Calculated properties

LuScTa$_2$O$_8$ in P2 by hybrid DFT (HSE06) (remark: doubtful: it includes the strain energy of another functional's geometry) => energy of mixing from ScTaO4 and LuTaO4 in the P2/c structure 6.955 meV/atom